Simulation summary

| formula | space group | functional | remark | elastic constant C11 [GPa] | elastic constant C12 [GPa] | elastic constant C13 [GPa] | elastic constant C33 [GPa] | elastic constant C44 [GPa] |
|---|---|---|---|---|---|---|---|---|
| InGa<sub>5</sub>ScP<sub>7</sub> | R3m | DFT (PBEsol) | doubtful: the cell is unstable against strain in DFT | 127.9 | 55.88 | 43.53 | 155.5 | -26.36 |